[SOGGA] PdCs₂H₆ [#225]: formation energy from the elements = -0.27 eV/atom
[optPBE-vdW] TaRb₂FrTe₄ [#111], P222 ordering, 67% unlike pairs (remark: doubtful: it includes the strain energy of another functional's geometry): formation energy from the elements = -0.82 eV/atom